Computed values

Formula, Space group, System, Theory, Result
ZrCo2P2, I4/mmm, "(100) surface, 3.7 Å film", r2SCAN meta-GGA, magnetic moment 0.02 μB per atom
Fr₂NaTlCl₆, No. 225, -, DFT (PBEsol), Poisson's ratio (Hill average) 0.273